Calculated properties

Crystal  Symmetry  Case  Method  Result
BaSrAuGe  R3m  on the lattice of BaSrCuGe  PBEsol  density of states within about 0.2 eV of the Fermi level 0.728 states/eV per atom; mean Fermi velocity 3.252 10⁵ m/s; Drude plasma energy (mean over directions) 2.933 eV; Drude plasma energy (in the basal plane) 3.381 eV; Drude plasma energy (along c) 1.712 eV; resistivity times mean free path, ρλ (mean over directions) 24.34 10⁻¹⁶ Ω m²
cubic NbTa2Mo  Fm-3m, No. 225  -  PBEsol  density of states within about 0.2 eV of the Fermi level 1.071 states/eV per atom; mean Fermi velocity 6.036 10⁵ m/s; Drude plasma energy (mean over directions) 8.560 eV; resistivity times mean free path, ρλ (mean over directions) 4.826 10⁻¹⁶ Ω m²
cubic Sr2TiAlO6  Fm-3m, No. 225  -  SCAN  density of states within about 0.2 eV of the Fermi level 0.429 states/eV per atom
monoclinic Sn2TiSe6  C2/m, No. 12  -  LDA (VWN)  density of states within about 0.2 eV of the Fermi level 0.395 states/eV per atom